Simulation summary

## CrZrV₂O₆ (space group Ibca, no. 73)
r2SCAN results
calculated electronic band gap: 0.11 eV

## NiS (space group Fm-3m, no. 225)
r2SCAN results
ρ_calc: 5.37 g/cc
E_compound − E_competing phases: 37 meV atom⁻¹
cohesion energy: 4.25 eV atom⁻¹
measured: NiS (millerite, R3m): cohesive energy = 4.12 eV per atom; NiS (phase not stated): density = 5.5 g/cm³ (298 K, hexagonal)

## ScSbTe₃ (space group Pnma, no. 62)
r2SCAN+rVV10 results
phonon thermal conductivity κph in the direction where it is highest, from the Boltzmann equation with r2SCAN at 300 K: 2.17 W m-1 K-1

## Ni2GaAl (space group Fm-3m), spin-orbit: if heavy
r2SCAN results
ρ(300 K) for 8 nm × 8 nm wire (r2SCAN, SOC-corrected where applicable): 18.3 μΩ-cm

## Ag2MgGeTe4 (space group I-4)
HSE06 results
calculated direct band gap: 1.09 eV

## KSnSb (space group P6₃mc, no. 186)
r2SCAN results
G: 12 GPa
Young's modulus: 31 GPa

## IrTe2 (space group P-3m1)
r2SCAN, for the best-conducting or the mean polarisation results
remark: above a zero of ε1 at 1.87 eV that is too damped to count
energy of the first plasmon for the polarisation of highest conductivity or averaged over polarisations: 8.72 eV

## Mg₂Ga₂(CN₂)₅ (space group P-1, no. 2)
r2SCANh results
V/N: 11.1 A^3/atom

## TiPt₆Sn (space group Fm-3m, no. 225)
r2SCAN results
slope of wavenumber versus pressure for the highest mode at the Brillouin zone centre: 2.10 cm⁻¹ per GPa
mode Grüneisen parameter of the highest-frequency zone-center phonon: 2.59
lowest mode Grüneisen parameter among Γ-point phonons above 50 cm⁻¹: 2.03
bulk modulus K under hydrostatic loading: 239 GPa
highest Γ-point phonon frequency without LO–TO splitting: 194 cm-1

## Li2PdAs (space group F-43m)
r2SCAN results
V/N: 13.8 A^3/atom

## AgHg₃ (space group P-6m2, no. 187)
r2SCAN results
current spin polarization P (majority minus minority): 0.00 %
ωp,min over all directions: 6.13 eV
maximum plasma frequency over all directions: 7.06 eV
ρ × λ: 15.2 10⁻¹⁶ Ω m²
resistivity–mean free path product along the most favorable axis: 14.9 10⁻¹⁶ Ω m²
resistivity–mean free path product along the least favorable axis: 15.3 10⁻¹⁶ Ω m²

## defect chalcopyrite ZnGa2S4 (space group I-4)
r2SCAN results
ρ_calc: 3.77 g/cc
E_compound − E_competing phases: -30 meV atom⁻¹
cohesion energy: 3.58 eV atom⁻¹
measured: density = 3.7 g/cm³

## LaCoO₃ (space group C2/c, no. 15)
r2SCAN+U results
ρ_calc: 6.88 g/cc
measured: LaCoO3 (R-3c): density = 7.28 g/cm³ (298 K, theoretical density from lattice constants)

## Zn4In3AlP4Te4 (space group R3m)
r2SCAN results
G: 30 GPa
Young's modulus: 78 GPa

## lithium niobate-type MgTiO₃
r2SCAN+U, at 0 K, by one route results
Ps: 105.4 μC cm⁻²

## NaYVWO₆ (space group P2₁, no. 4)
r2SCAN+U results
ρ_calc: 6.43 g/cc

## LiLa₂AuO₆ (space group P2₁/c, no. 14)
r2SCAN results
net magnetization: 0.00 μ_B/atom

## InAlAs₂ (space group R3m, no. 160)
HSE06 results
calculated direct band gap: 1.32 eV
ρ_calc: 4.74 g/cc
E_compound − E_competing phases: 27 meV atom⁻¹

## ScNiAs (space group F-43m)
r2SCAN results
enthalpy of formation: -1.08 eV atom⁻¹

## Al₂WSiON₄ (space group P3m1, no. 156), temperature: 300
r2SCAN+rVV10 results
phonon thermal conductivity κph in the direction where it is highest, from the Boltzmann equation with r2SCAN at 300 K: 213.53 W m-1 K-1
directionally averaged lattice thermal conductivity κl at 300 K for a monoisotopic composition (Peierls–Boltzmann equation, r2SCAN): 150.41 W m-1 K-1
proportion of heat-carrying phonon scattering due to four-phonon interactions in an r2SCAN BTE calculation at 300 K: 1.6 %
phonon MFP at 50% of cumulative κL at 300 K from the Boltzmann transport equation with r2SCAN: 157.4 nm
lattice thermal conductivity along the c axis at 300 K (BTE, r2SCAN): 5.95 W m-1 K-1

## NaYSnS₄ (space group P2/c, no. 13)
HSEsol results
ε∞: 4.90
frequency of the lowest Γ-point optical mode: 66 cm-1
highest Γ-point phonon frequency including LO–TO splitting: 346 cm-1

## Rb₄Cd₄Zn₄Sn₃As₁₂ (space group C2/c, no. 15), temperature: 300
Boltzmann equation in PET-MAD, on a structure that the potential relaxed and DFT didn't results
fractional contribution of the wave-like channel to κph at T = 300 K from the BTE using a machine-learning potential (MLP): 26.03 %
relative contribution of four-phonon processes to the scattering of heat-carrying modes at 300 K, from the Boltzmann transport equation with a machine-learned potential: 11.7 %
MLIP-BTE mean free path Λ50 at 50% thermal conductivity accumulation at 300 K: 27.6 nm
κph(300 K) along a from Boltzmann transport with a machine-learned force field: 0.72 W m-1 K-1
κL along b at 300 K (BTE, MLIP): 0.74 W m-1 K-1
c-axis κ_lat at 300 K from Boltzmann transport with a machine-learned force field: 0.84 W m-1 K-1

## NaSbP₂S₆ (space group P2₁, no. 4)
r2SCAN results
calculated direct band gap: 2.50 eV

## TiWN3 (space group Imm2)
r2SCAN results
current spin polarization P (majority minus minority): 0.00 %
ωp,min over all directions: 2.32 eV
maximum plasma frequency over all directions: 4.90 eV
ρ × λ: 16.6 10⁻¹⁶ Ω m²
resistivity–mean free path product along the most favorable axis: 10.7 10⁻¹⁶ Ω m²
resistivity–mean free path product along the least favorable axis: 38.3 10⁻¹⁶ Ω m²

## ThHf₂O₆ (space group C2/m, no. 12)
PBE0 results
remark: without LO-TO splitting
highest-frequency Γ mode without LO–TO splitting: 735 cm-1

## Sc6MgB8N3 (space group P-3m1)
r2SCAN results
net magnetization: 0.00 μ_B/atom

## Si₃N₄ (space group P-6, no. 174)
r2SCAN results
net magnetization: 0.00 μ_B/atom

## TiV₂O₇ (space group R-3, no. 148)
r2SCAN+U+rVV10 results
net magnetization: 0.00 μ_B/atom

## cubic Laves phase LuCo₂ (space group Fd-3m, no. 227), (211) surface
r2SCAN results
surface formation energy: 1.90 J m-2

## OsPtBeSi (space group P2₁, no. 4)
r2SCAN results
bulk modulus B0: 238 GPa

## Ru₄AlGe₃ (space group P4/mmm, no. 123)
r2SCAN results
V/N: 13.5 A^3/atom

## KIn₂Sb₂ (space group R-3m, no. 166)
r2SCAN+rVV10 results
net magnetization: 0.00 μ_B/atom